Ca2IrIn3 in P63/mmc | DFT-r2SCAN | main component V_zz of the EFG tensor at Ir: -3.94 ×10²¹ V/m² | electric field gradient asymmetry η at the iridium nucleus: 0.00
monoclinic gold gallium sulfide AuGaS₂ in Pc | DFT-r2SCAN | main component V_zz of the EFG tensor at Au: -45.2 ×10²¹ V/m² | electric field gradient asymmetry η at the gold nucleus: 0.20 | unsigned quadrupole coupling constant (QCC) of Au: 598 MHz | frequency of the uppermost Au NQR line: 301 MHz